First-principles data

compound	case	method	remark	S Hirshfeld charge [e]	spin population (Hirshfeld) of the sulfur atom
gaseous S(NHMe)(NEtMe)⁻	doublet, in loosely held pieces, anion of: (ethylmethylamido)(methylamido)sulfur	ωB97X-D3(BJ)	the ion is at best metastable	-0.51	0.00